DFT results

Formula  Space group  Theory  Remark  Result
HfZr$_{2}$S$_{3}$Se$_{3}$  P3m1  TASK  -  directionally averaged hole effective mass (harmonic mean) 0.410 m0
Mg2SnGeN4  Pmn21  PBEsol  doubtful  directionally averaged hole effective mass (harmonic mean) 0.639 m0
ordered Ba$_{0.5}$Ca$_{0.5}$Ge$_{2}$Se$_{5}$  P1  PBEsol  doubtful  directionally averaged hole effective mass (harmonic mean) 0.479 m0
YSeCl  F$\bar{4}$3m  r2SCAN  doubtful  directionally averaged hole effective mass (harmonic mean) 0.709 m0
LaNaOTe  P4/nmm  BEEF-vdW  doubtful  directionally averaged hole effective mass (harmonic mean) 0.694 m0
ordered SnS$_{0.5}$Se$_{1.5}$  C2  r2SCAN+D3(BJ)-ATM  -  directionally averaged hole effective mass (harmonic mean) 0.476 m0
LiCd$_{2}$GaTe$_{4}$  I$\bar{4}$2m  optB88-vdW  -  directionally averaged hole effective mass (harmonic mean) 0.261 m0
tetragonal CaN2Sn  I-42d, #122  PBEsol+D3(BJ)  doubtful: it relaxed to a cell whose proportions differ from the given one's by over 8%  directionally averaged hole effective mass (harmonic mean) 0.593 m0
ordered In$_{0.4}$Ga$_{0.4}$Al$_{0.2}$Sb  I$\bar{4}$m2  r2SCAN  -  directionally averaged hole effective mass (harmonic mean) 0.069 m0; G$_{VRH}$ 28.19 GPa; Hill-averaged Young's modulus 71.06 GPa; C$_{11}$ 91.98 GPa; C$_{12}$ 19.20 GPa
KLi2SbS4  I-42m  r2SCAN+D3(BJ)  -  directionally averaged hole effective mass (harmonic mean) 2.063 m0; highest phonon frequency at q = 0 for the cell used in the calculation 388.9 cm⁻¹
B4Se4ClF3  Amm2  MGGAC  -  directionally averaged hole effective mass (harmonic mean) 0.916 m0
MgGeN$_{2}$ (magnesium germanium nitride)  R$\bar{3}$m  vdW-DF2  -  directionally averaged hole effective mass (harmonic mean) 1.097 m0
Ga2AlAsS3  Cm  LDA+SOC  -  directionally averaged hole effective mass (harmonic mean) 0.528 m0
monoclinic Cl6PRb  C2/m, #12  r2SCAN  -  directionally averaged hole effective mass (harmonic mean) 1.574 m0
triclinic Be2CdS2Se2Te2Zn3  P1, #1  LDA  doubtful  directionally averaged hole effective mass (harmonic mean) 0.521 m0
Sr$_{2}$H$_{3}$F  Pn$\bar{3}$m  r2SCAN  -  directionally averaged hole effective mass (harmonic mean) 0.460 m0; G$_{VRH}$ 29.57 GPa; Hill-averaged Young's modulus 73.00 GPa; highest phonon frequency at q = 0 for the cell used in the calculation 1009 cm⁻¹; energy of mixing ΔE$_{mix}$ (reference states: SrF$_{2}$ and SrH$_{2}$, both in space group Fm$\bar{3}$m) -1.178 meV per atom; Poisson's ratio (Hill) 0.234
MgCdV$_{2}$O$_{7}$  C2  r2SCAN  doubtful  directionally averaged hole effective mass (harmonic mean) 3.746 m0
NaLi$_{2}$AgSr$_{2}$S$_{4}$  Cm  BEEF-vdW  -  directionally averaged hole effective mass (harmonic mean) 0.758 m0; energy of mixing ΔE$_{mix}$ (reference states: NaLi$_{3}$Sr$_{2}$S$_{4}$ and NaAg$_{3}$Sr$_{2}$S$_{4}$, both in space group Cm) 8.237 meV per atom
CsRbCa2Bi2  P4mm  PBEsol  doubtful  directionally averaged hole effective mass (harmonic mean) 2.463 m0
BiSbIn$_{2}$O$_{6}$  R3  LDA  -  directionally averaged hole effective mass (harmonic mean) 2.067 m0; G$_{VRH}$ 27.21 GPa; Hill-averaged Young's modulus 74.27 GPa; highest phonon frequency at q = 0 for the cell used in the calculation 617.9 cm⁻¹; Poisson's ratio (Hill) 0.365; v$_{L}$ (polycrystal) 4.068 km/s
CaZnMo$_{2}$O$_{8}$  I$\bar{4}$  PBEsol  doubtful  directionally averaged hole effective mass (harmonic mean) 1.996 m0
Ti$_{2}$N$_{2}$O  Cmc2$_{1}$  OFR2  doubtful  directionally averaged hole effective mass (harmonic mean) 1.996 m0
ordered Na$_{0.75}$Li$_{0.25}$Cl$_{0.75}$Br$_{0.25}$  P4/mmm  LDA (VWN)  -  directionally averaged hole effective mass (harmonic mean) 1.149 m0
ordered YInSe$_{0.5}$S$_{2.5}$  Cm  rVV10  -  directionally averaged hole effective mass (harmonic mean) 0.723 m0; G$_{VRH}$ 18.13 GPa; Hill-averaged Young's modulus 47.20 GPa; highest phonon frequency at q = 0 for the cell used in the calculation 340.9 cm⁻¹; energy of mixing ΔE$_{mix}$ (reference states: YInSe$_{3}$ and YInS$_{3}$, both in space group P3m1) 18.04 meV per atom; Poisson's ratio (Hill) 0.302